Simulation summary

We ran DFT (PBE) on a neutral O vacancy (VO) (4-fold site) in monoclinic LiBO₂ (32 atoms per supercell, pure elements as reference) (remark: doubtful: it includes the strain energy of another functional's geometry) and found that its formation energy is 6.40 eV.
When a neutral N vacancy (next to 6 Sc) in Sc2InN3 (space group P-3m1) (under +3% of biaxial strain in the (0001) plane ({111} on the underlying cubic axes), 24-atom cell, from the pure elements) is calculated with DFT-LDA, the formation energy is 4.51 eV.
We ran r2SCAN meta-GGA on a neutral Mg antisite on the Zn site (MgZn) in Mg₂ZnO₃ (space group P3̄m1) (24 atoms per supercell, pure elements as reference) (remark: doubtful: it includes the strain energy of another functional's geometry) and found that its formation energy is -2.95 eV.
When a neutral Cu vacancy (VCu) in AgCuS (space group Cmcm) (24 atoms per supercell, pure elements as reference) is calculated with DFT (PBEsol), the formation energy is 0.28 eV.
When a neutral N interstitial in MnSe (space group C2/m) (under +2% of biaxial strain in the (11-20) plane, 36-atom cell, Se-rich) is calculated with DFT (PBEsol), the formation energy is 1.23 eV.
We ran vdW-DF on a neutral Te antisite on the Ge site (TeGe) in α-GeTe (space group R3m) ((0001) biaxial strain ε = +1.6%, 32-atom cell, Ge-rich limit) (remark: doubtful: it includes the strain energy of another functional's geometry) and found that its formation energy is 1.33 eV.
When a neutral Ge vacancy (VGe) (4-fold site) in γ-Ge₃N₄ (in the nitrogen-rich limit, using a cell of 28 atoms) is calculated with DFT (PBEsol), the formation energy is 7.97 eV.
We ran DFT (PBE) on a neutral N interstitial in L12 MnNi3 (space group Pm-3m) (32-atom cell, Mn-rich) and found that its formation energy is 0.53 eV.
When a neutral N vacancy (next to 3 Ge and 1 Si) in Ge3Si3N8 (space group R-3m) (28-atom cell, from the pure elements) is calculated with SevenNet-0 (machine-learned potential), the formation energy is 2.63 eV.
We ran DFT-LDA on a neutral S vacancy (VS) (site 1 of 4) in WMo₃S₈ (space group Pmm2) (24 atoms per supercell, pure elements as reference) (remark: doubtful: it includes the strain energy of another functional's geometry) and found that its formation energy is 3.45 eV.
We ran MACE-MPA-0 (machine-learned potential) on a neutral Mg vacancy (VMg) (site 1 of 3) in MgCdSSe (space group Pmm2) (24 atoms per supercell, pure elements as reference) and found that its formation energy is 4.10 eV.
We ran DFT (PBEsol) on the neutral O interstitial (Oᵢ) in NaLi₃S₂ (space group Fd3̄m) (24 atoms per supercell, pure elements as reference) (remark: doubtful: it includes the strain energy of another functional's geometry) and found that its formation energy is 0.47 eV.
When a neutral Hf vacancy (site 2 of 2) in Hf3ZrO8 (space group P-42m) (24-atom cell, from the pure elements) is calculated with SevenNet-0+D3(BJ) (machine-learned potential), the formation energy is 16.21 eV.
When a neutral O vacancy (VO) (site 2 of 2) in YSi₂TaO₈ (space group I4̄) (24 atoms per supercell, pure elements as reference) is calculated with AM05 (remark: doubtful: it includes the strain energy of another functional's geometry), the formation energy is 5.52 eV.
We ran PET-MAD-S 1.6 (machine-learned potential) on a neutral Cu antisite on the Se site (CuSe) in Zr₂CuSe₄ (space group I4₁/amd) (28 atoms per supercell, pure elements as reference) and found that its formation energy is 4.14 eV.
We ran r2SCAN meta-GGA on a neutral Hf vacancy (VHf) (site 2 of 2) in Hf₂ZrSe₃Te₃ (space group P3m1) (36 atoms per supercell, pure elements as reference) (remark: doubtful: it includes the strain energy of another functional's geometry) and found that its formation energy is 4.95 eV.
When a neutral H interstitial in SnGe3O8 (space group Cmmm) (24-atom cell, from the pure elements) is calculated with LAK (remark: doubtful: it includes the strain energy of another functional's geometry), the formation energy is 1.74 eV.
When a neutral Pd antisite on the Sn site (PdSn) in half-Heusler HfPdSn (space group F4̄3m) (24 atoms per supercell, pure elements as reference) is calculated with r2SCAN meta-GGA, the formation energy is 2.22 eV.
When the neutral H interstitial (Hᵢ) in Al₃In (space group R3̄m) ((111) biaxial strain ε = -1.5%, 36-atom cell, In-rich limit) is calculated with MACE-MPA-0 (machine-learned potential), the formation energy is 0.39 eV.
When a neutral Al vacancy (VAl) in MgAl₂S₂Se₂ (space group I4₁md) (28 atoms per supercell, pure elements as reference) is calculated with DFT (PBE) (remark: doubtful: it includes the strain energy of another functional's geometry), the formation energy is 5.22 eV.
When a neutral Si vacancy in GeSiO4 (space group P2/c) (24-atom cell, from the pure elements) is calculated with PBE+D3 (remark: doubtful: it includes the strain energy of another functional's geometry), the formation energy is 13.32 eV.
We ran DFT (PBEsol) on a neutral P antisite on the As site (PAs) in In₃P₂As (space group I4̄m2) (30 atoms per supercell, pure elements as reference) and found that its formation energy is -0.04 eV.
When the neutral O interstitial (Oᵢ) in Mo₂S₃Se (space group P3m1) (24 atoms per supercell, pure elements as reference) is calculated with DFT-LDA (remark: doubtful: it includes the strain energy of another functional's geometry), the formation energy is 0.84 eV.
We ran PBE+D3 on a neutral Te vacancy (VTe) (3-fold site) in alpha-Sb₂Te₃ ((0001) biaxial strain ε = +2%, 35-atom cell, Te-rich limit) and found that its formation energy is 1.52 eV.